Calculated properties

At the HSE06 level, a (100)-oriented IrTa surface [Pmma] (slab thickness = 13.7 Å) shows a work function φ of 4.46 eV.
At the PBEsol level, a (001)-oriented NbZrSb surface [I4/mmm] (slab thickness = 14.9 Å) shows a work function φ of 3.42 eV.